DFT-LDA run on InGa2Al2As5 [Imm2] finished: longitudinal sound velocity vl (polycrystalline) = 5.040 km s⁻¹, transverse acoustic velocity vT in polycrystalline form = 2.833 km s⁻¹, Debye temperature from elastic constants = 328.8 K
MACE-MPA-0 (machine-learned potential) run on Sn3Cu2AuNi6 [P-3m1, #164], (10-10) surface plane, slab thickness = 7.3 Å finished: specific surface energy = 1.2 J/m2
DFT (PBE) run on VTaO5 [P21/m, #11], (0 1 0) surface plane, slab thickness = 7.5 Å finished: ionisation energy = 6.7 eV
DFT (PBE) run on SiO2 [Pna21], (010) surface, 14.1 Å film finished: ionisation energy = 8.0 eV; vs measured: SiO2 (amorphous): ionisation energy 9.4 eV